Cu1 Mo7 (I4/mmm, #139)
functional: PET-OMat-S (machine-learned potential)
remark: without LO-TO splitting
highest zone-center phonon: 240 cm-1